First-principles data

Task: estimate the r2SCAN result for the Cu interstitial (Cu$_{i}$) in luzonite Ga$_{3}$AlAs$_{4}$ (space group P$\bar{4}$3m) (ordered phase of the alloy).
Answer: Bader charge on Cu for defect charge state q = +1 0.27 e

Task: estimate the r2SCAN+rVV10 result for a top Cu atom (originally bonded to 3 Br) carrying 1 CO on CuBr (110) (in-plane supercell area: 1.78 nm2) (remark: the whole slab distorted, so it may not be the real surface).
Answer: Cu Bader charge 0.65 e, total net charge on the ligands (Bader) -0.09 e, outward displacement of the Cu atom 0.83 Å, shortest bond length between the Cu atom and the surface 2.48 Å and no. of Cu-surface bonds left 3